First-principles data

r2SCAN+rVV10 predicts that orthorhombic sodium ytterbium cadmium antimonide (Na₂YbCdSb₂) (space group Pmc2₁) has a formation energy of -0.72 eV/atom.